## RbNd2CuS4 (space group Cmcm)
r2SCAN meta-GGA results
rubidium 4p occupation number per atom: 6.0
normalized first moment of the occupied Rb 4p projected density of states about the VBM: -10.63 eV
neodymium 5d occupation number per atom: 1.8
copper 3d occupation number per atom: 9.7
normalized first moment of the occupied Cu 3d projected density of states about the VBM: -1.62 eV
sulfur 3p occupation number per atom: 4.9

## Zn₃(HPO₄)(SeO₃)₂·H₂O (space group P1̄)
r2SCAN+SOC results
SOC-induced valence-band spin splitting: 0.00 meV
coefficient α of the SOC-induced valence-band spin splitting: 0.00 eV Å
conduction-band spin splitting Δc: 0.00 meV
spin-splitting parameter α of the conduction band: 0.00 eV Å

## La₂Co₂Ag intermetallic (space group Cmmm)
r2SCAN meta-GGA results
plasma energy ħω_p: 2.62 eV
square root of the mean-square Fermi velocity: 3.36 ×10⁵ m/s
electrical resistivity times electron MFP: 26.2 ×10⁻¹⁶ Ω m²
lowest plasma frequency ωp: 2.15 eV
maximum plasma frequency: 2.99 eV
electrical resistivity times electron mean free path (ρ·λ) for transport along the best axis: 20.6 ×10⁻¹⁶ Ω m²

## Cu₂HgI₅ (copper mercury iodide) (space group P1)
HSE06 hybrid DFT results
calculated minimum vertical gap between the valence and conduction bands: 0.59 eV

## Ti2RuSi2 (space group P4/mbm)
r2SCAN meta-GGA results
remark: metallic, and in good metals electrons carry most of the heat
Pugh's ductility index (B/G): 1.72
compressional wave velocity: 7.54 km s⁻¹
transverse sound velocity: 4.31 km s⁻¹
mean sound speed: 4.79 km s⁻¹
θ_Debye: 585 K
minimal lattice thermal conductivity (k_min): 1.5 W/m-K

## Sr₄N₂S (space group Cmcm)
r2SCAN meta-GGA results
hole mass along the a-axis: 0.64 m₀
hole effective mass along b: 2.4 m₀
c-axis hole effective mass: 4.0 m₀

## UNpIr₆ intermetallic (space group P4/mmm)
r2SCAN meta-GGA results
density of electronic states at εF: 0.57 per eV per atom

## L21 ScPd₂Al
r2SCAN meta-GGA results
reflectance at 450 nm: 33 %
reflectance at 550 nm: 31 %
reflectance at 633 nm: 61 %
reflectance at 650 nm: 65 %

## AgNiAuO₄ (silver nickel gold oxide) (space group Imma)
r2SCAN+U results
mean Ag Bader volume: 18.9 Å^3
mean Ni Bader volume: 9.1 Å^3
mean Au Bader volume: 13.3 Å^3
mean O Bader volume: 11.4 Å^3

## Au₂SbP₂ (space group C2/m)
r2SCAN meta-GGA results
imaginary part of the interband dielectric function at 3 eV: 16
imaginary part of the interband dielectric function at 5 eV: 9.1

## alpha-NdB₃O₆
r2SCAN meta-GGA results
remark: 4f levels left out
ΔE_hull: 11 meV per atom
density: 4.46 g/cm³

## KGdP2O7·2H2O (space group P21/c)
r2SCAN meta-GGA results
electron density-of-states effective mass: 39 m₀
effective density of states at the conduction band edge at 300 K: 6.1e+21 cm⁻³
energy separation to the next conduction band of the same spin: 0.00 eV
separation between the spin-up and spin-down conduction band minima: 0.61 eV
effective mass of a hole (m*h): 32 m₀
density of states effective mass of holes: 11 m₀

## C₂₅H₂₀N₂O₈ (space group P1)
r2SCAN+rVV10 results
calculated Eg: 1.8 eV

## K4AuBi (space group C2/c)
r2SCAN meta-GGA results
ΔE_hull: 45 meV per atom
cohesive energy of the solid: 1.94 eV per atom
density: 3.86 g/cm³
formation enthalpy with spin-orbit coupling: -0.403 eV per atom

## RbNaLaBr₅ (rubidium sodium lanthanum bromide) (space group C2/c)
r2SCAN+rVV10 shifted to the HSE06 gap results
E_onset (direct absorption, α = 1/μm): 5.34 eV
calculated E_onset − Eg: 0.06 eV
E_onset (direct absorption, α = 10/μm): 5.55 eV
α_dir(589 nm): 0.00 per μm
photovoltaic efficiency limit of a 0.5 μm film from direct optical transitions: 0.0 %

## Cr₃SeBr₇ (space group P3m1)
r2SCAN+U+rVV10 shifted to the HSE06 gap results
long-wavelength limit of the optical refractive index n∞: 2.31
optical permittivity ε_opt: 5.32
refractive index at 589 nm: 2.52
Δn (long-wavelength limit): 0.126
589 nm birefringence: 0.177
E_onset (direct absorption, α = 1/μm): 2.64 eV

## Tm₃Cu₄Sn₄ intermetallic (space group Immm)
r2SCAN meta-GGA results
average interband ε₂ between 800 and 2500 nm: 21

## Mg₂AuZn intermetallic (space group Cmcm)
r2SCAN meta-GGA results
imaginary part of the interband dielectric function at 3 eV: 6.5
imaginary part of the interband dielectric function at 5 eV: 2.3

## Na₃Tl(NO₃)₄ (space group R32)
r2SCAN meta-GGA results
formation energy from the elements: -0.9 eV per atom

## C16H12N4O22Rb2U (space group P-1)
r2SCAN+U results
formation energy from the elements: -1.1 eV per atom

## NaSrBiSe₃ (sodium strontium bismuth selenide) (space group P2₁/m)
r2SCAN+rVV10 results
bismuth 6s occupation number per atom: 2.0
normalized first moment of the occupied Bi 6s projected density of states about the VBM: -9.85 eV
bismuth 6p occupation number per atom: 2.3
selenium 4p occupation number per atom: 5.0
normalized first moment of the occupied Se 4p projected density of states about the VBM: -1.41 eV

## Rh5Al2Si (space group Pbam)
r2SCAN meta-GGA results
elastic stiffness constant C44: 123 GPa
elastic stiffness constant C55: 130 GPa
elastic stiffness constant C66: 98.0 GPa

## Y₅Rh₁₉P₁₂ (yttrium rhodium phosphide) (space group P6̄2m)
r2SCAN meta-GGA results
Fermi-level DOS projected onto Y 4d orbitals (per eV per Y atom): 0.66
Fermi-level DOS projected onto Rh 4d orbitals (per eV per Rh atom): 0.92
Fermi-level DOS projected onto P 3p orbitals (per eV per P atom): 0.33

## Y₆In₂ON (space group Fm3̄m)
r2SCAN meta-GGA results
imaginary part of the interband dielectric function at 0.5 eV: 4.1
imaginary part of the interband dielectric function at 0.75 eV: 2.4
imaginary part of the interband dielectric function at 1 eV: 11
imaginary part of the interband dielectric function at 1.25 eV: 12
imaginary part of the interband dielectric function at 1.5 eV: 19
imaginary part of the interband dielectric function at 2 eV: 25